According to HSE06, Hf2S2SeTe in Cm (Cm order with 50% unlike pairs) (remark: doubtful: it includes the strain energy of another functional's geometry) has an energy relative to the Pm ordering with 60% unlike pairs of -11.49 meV atom⁻¹.